formula	case	functional	remark	reactant complex energy with respect to the isolated molecule and the empty glass [eV]
a-SiN:H ([H] = 20 at.%, cell composition Si₄₄N₆₂H₂₆)	reaction Si-H + CH3OH → Si-OCH3 + H2 of one molecule with one Si-H bond, at one 1.49 Å bond picked for a low product, with the attacked Si bonded to 1 H and 3 N, and the leaving H to 1 Si	r²SCAN+rVV10	not checked against measurements; the glass is a bond-switching model	-0.73
a-SiCN:H (39 at.% H, Si₃₆N₂₂C₂₈H₅₄)	reaction Si-CH3 + HF → Si-F + CH4 of one molecule with one Si-CH3 bond, at one 1.87 Å bond picked as typical, with the attacked Si bonded to 2 N and 2 C, and the leaving C to 3 H and 1 Si at angles of 107°, 111° and 115° to the bond	rev-vdW-DF2 on r²SCAN+rVV10 geometries	not checked against measurements; the glass is a bond-switching model	0.36
amorphous Si2N2O	reaction Si-O + H2O → Si-OH + H-O of one molecule with one Si-O bond, at one 1.63 Å bond picked for a low transition state, with the attacked Si bonded to 3 O and 1 N, and the leaving O to 2 Si at an angle of 120° to the bond	r²SCAN on r²SCAN+rVV10 geometries	not checked against measurements; a learned potential made the glass	-0.43
organosilica glass (SiCOH) with Si:CH3 = 3:2 (model composition Si₂₇C₁₈O₄₅H₅₄)	reaction Si-O + NH3 → Si-NH2 + H-O of one molecule with one Si-O bond, at one 1.63 Å bond picked for a low product, with the attacked Si bonded to 3 O and 1 C, and the leaving O to 2 Si at an angle of 138° to the bond	r²SCAN on r²SCAN+rVV10 geometries	not checked against measurements; the glass is a bond-switching model	0.54
non-crystalline SiOCN with 11 atom % H (represented by Si₄₀O₄₀N₁₈C₁₀H₁₄)	reaction Si-O + NH3 → Si-NH2 + H-O of one molecule with one Si-O bond, at one 1.63 Å bond picked as typical, with the attacked Si bonded to 1 O, 2 N and 1 C, and the leaving O to 2 Si at an angle of 114° to the bond	r²SCAN+rVV10	not checked against measurements; the glass is a bond-switching model	-0.74
a-SiC:H with 42 at.% H (modeled as Si₄₀C₄₄H₆₀)	reaction Si-Si + HF → Si-F + H-Si of one molecule with one Si-Si bond, at one 2.48 Å bond picked as typical, with the attacked Si bonded to 3 C and 1 Si, and the leaving Si to 3 C and 1 Si at angles of 99°, 107° and 110° to the bond	rev-vdW-DF2 on r²SCAN+rVV10 geometries	not checked against measurements; the glass is a bond-switching model	-0.35
Si₃₂P₄O₇₄ model of phosphosilicate glass with one phosphorus atom per eight silicon atoms	reaction P=O + HF → P(F)-OH of one molecule with one P=O bond, at one 1.46 Å bond picked for a low transition state, with the attacked P bonded to 4 O, and the double bond's O to 1 P	r²SCAN on r²SCAN+rVV10 geometries	not checked against measurements; the glass is a bond-switching model	-0.48
borophosphosilicate glass (BPSG) with 3 B and 2 P atoms per 14 Si atoms (Si₂₈B₆P₄O₇₅ cell)	reaction B-O + NH3 → B-NH2 + H-O of one molecule with one B-O bond, at one 1.37 Å bond picked for a low transition state, with the attacked B bonded to 3 O, and the leaving O to 1 B and 1 Si at an angle of 144° to the bond	r²SCAN+rVV10	not checked against measurements; the glass is a bond-switching model	-0.53
FSG (SiOF) with 7 at.% F (modeled as Si₃₆F₈O₆₈)	reaction Si-F + H2 → Si-H + HF of one molecule with one Si-F bond, at one 1.59 Å bond picked for a low transition state, with the attacked Si bonded to F at 1.59, O at 1.60, O at 1.60 and O at 1.62 Å, and the leaving F to 1 Si	r²SCAN on r²SCAN+rVV10 geometries	not checked against measurements; the glass is a bond-switching model	-0.04
carbon-bridged OSG (SiCOH) with bridging CH₂:O = 1:3 (model Si₃₂C₁₆O₄₈H₃₂)	reaction Si-O + HF → Si-F + H-O of one molecule with one Si-O bond, at one 1.63 Å bond picked as typical, with the attacked Si bonded to 4 O, and the leaving O to 2 Si at an angle of 128° to the bond	r²SCAN+rVV10	not checked against measurements; the glass is a bond-switching model	-0.46
densified SiO₂ glass	reaction Si-O + HF → Si-F + H-O of one molecule with one Si-O bond, at one 1.63 Å bond picked as typical, with the attacked Si bonded to 4 O, and the leaving O to 2 Si at an angle of 148° to the bond	PBE0-D3(BJ) on r²SCAN+rVV10 geometries	not checked against measurements; the glass is a bond-switching model	0.82